Simulation summary

Eu2NiMnO6 double perovskite by r²SCAN+U -> electron effective mass 7.30 mₑ
Au3Sb in No. 59 by r2SCAN meta-GGA -> Au 5d PDOS at E_F (states/eV/Au atom) 0.10, Sb 5s PDOS at E_F (states/eV/Sb atom) 0.046, Sb 5p PDOS at E_F (states/eV/Sb atom) 0.61
C6H12CoN8O8 in P-1 by HSE06 hybrid DFT -> calculated E_g 3.80 eV
SrRu2Ga3 in No. 63 by r2SCAN meta-GGA -> stiffness coefficient c44 74.1 GPa, stiffness coefficient c55 25.8 GPa, stiffness coefficient c66 33.9 GPa
Li2USe3 in No. 12 by r2SCAN meta-GGA -> electronic DOS at the Fermi energy 0.17 per eV per atom
Y2Zr2N3 in No. 12 by r2SCAN meta-GGA -> ħω_p 2.71 eV, rms electron group velocity at E_F 3.65 ×10⁵ m/s, λ × ρ_0 26.1 ×10⁻¹⁶ Ω m², minimum unscreened plasma frequency 2.40 eV, largest intraband plasma frequency 3.07 eV, best-axis ρλ 21.9 ×10⁻¹⁶ Ω m²
CsCl-type SmZn by r2SCAN meta-GGA -> ħω_p 4.11 eV, rms electron group velocity at E_F 3.71 ×10⁵ m/s, λ × ρ_0 12.8 ×10⁻¹⁶ Ω m², transport spin polarization P_t -6 %
La3AgSn3 in C2/m by r2SCAN meta-GGA -> electron occupation of the 5s subshell per tin atom 1.4, band center ε_5s − E_F of occupied Sn states -7.36 eV, electron occupation of the 5p subshell per tin atom 2.9, band center ε_5p − E_F of occupied Sn states -2.04 eV
NbV5Cr6 in No. 71 by r2SCAN meta-GGA -> principal EFG component V_zz at the Nb site 1.37 ×10²¹ V/m², Nb-site field-gradient asymmetry parameter 0.52, absolute value of the nuclear quadrupole coupling constant of niobium 10.6 MHz, highest NQR transition frequency for Nb 1.72 MHz
Sc4HfZn5 in No. 123 by r2SCAN meta-GGA -> ε_1 at 633 nm 2.7, Im(ε) at 633 nm 20
Y3Au4Al7 in No. 12 by r2SCAN meta-GGA -> ⟨q_Bader⟩(Y) 1.68 e, ⟨q_Bader⟩(Au) -3.09 e, ⟨q_Bader⟩(Al) 1.05 e
Na2GaCrF8 in No. 65 by r²SCAN+U -> electron occupation of the 2p subshell per fluorine atom 5.6, occupied F 2p band center relative to the valence band maximum -3.47 eV
Na2TcBr6 in No. 14 by r²SCAN+rVV10 -> average volume per atom 27.1 Å^3/atom
Ni8Ir in No. 139 by r2SCAN meta-GGA -> logarithmic derivative of the magnetic moment with respect to volume 0.71, hydrostatic bulk modulus 230 GPa
SrHf2F11 in Ibam by r2SCAN meta-GGA -> magnetization 0.052 T, spin polarisation P(E_F) -100 %
ThZn2 in No. 191 by r2SCAN meta-GGA -> Im ε_inter at ħω = 0.5 eV 36, Im ε_inter at ħω = 0.75 eV 32, Im ε_inter at ħω = 1 eV 32, Im ε_inter at ħω = 1.25 eV 28, Im ε_inter at ħω = 1.5 eV 36, Im ε_inter at ħω = 2 eV 30
Hg2ZnTe3 in Cc by r²SCAN+rVV10 -> electron occupation of the 5d subshell per mercury atom 10, occupied Hg 5d band center relative to the valence band maximum -7.01 eV, electron occupation of the 3d subshell per zinc atom 10, occupied Zn 3d band center relative to the valence band maximum -7.13 eV, electron occupation of the 5s subshell per tellurium atom 1.9, occupied Te 5s band center relative to the valence band maximum -11.32 eV
CsK2PuO5 in Immm by r2SCAN meta-GGA -> magnitude of the Pu spin magnetic moment with spin-orbit coupling 1.02 μB
K3AgNp2S6 in C2/m by r²SCAN+rVV10 -> heat of formation -1.57 eV/atom
Ba5Bi3F in I4/mcm by r²SCAN+rVV10 -> electron DOS mass m_de 0.50 mₑ, conduction band effective density of states N_c at 300 K 8.8e+18 cm⁻³, energy difference between the first and second conduction bands 0.06 eV, hole effective mass m_p* 0.53 mₑ, effective hole mass for density of states calculations 0.99 mₑ, effective density of states in the valence band at 300 K 2.5e+19 cm⁻³
La2Pt3AuSb4 in No. 115 by r2SCAN meta-GGA -> electron occupation of the 5d subshell per lanthanum atom 2.1, band center ε_5d − E_F of occupied La states -2.79 eV, electron occupation of the 4f subshell per lanthanum atom 0.2, band center ε_4f − E_F of occupied La states -1.72 eV, electron occupation of the 5d subshell per platinum atom 9.1, band center ε_5d − E_F of occupied Pt states -3.86 eV
RbTaSi3O9 in P-6c2 by r2SCAN meta-GGA -> electron DOS mass m_de 12 mₑ, conduction band effective density of states N_c at 300 K 1e+21 cm⁻³, energy difference between the first and second conduction bands 0.01 eV, hole effective mass m_p* 2.6 mₑ, effective hole mass for density of states calculations 6.4 mₑ, effective density of states in the valence band at 300 K 4.1e+20 cm⁻³
K8H3Cl4F in No. 166 by r²SCAN+rVV10 -> hole effective mass m_h* in the (001) plane 17 mₑ
C9H7BrN2O4 in No. 4 by r²SCAN+rVV10 -> stiffness coefficient c11 18.3 GPa, stiffness coefficient c12 7.8 GPa, stiffness coefficient c13 10.2 GPa, stiffness coefficient c22 17.5 GPa, stiffness coefficient c23 12.3 GPa, stiffness coefficient c33 24.4 GPa